OH-terminated wz-CoO(0001), 5.7 bridge-bonded OH per nm², a model for cobalt's native oxide, reaction O-H* + Ru(tmm)(CO)3 → O-Ru(CO)3(tmm·H)* (Ru(tmm)(CO)3 = tricarbonyl(trimethylenemethane)ruthenium), 1.40 nm² supercell by optB88-vdW//r2SCAN+rVV10 (remark: not checked against measurements; this method nearly closes the oxide's gap) -> reaction energy from the separated reactants to the adsorbed products -0.59 eV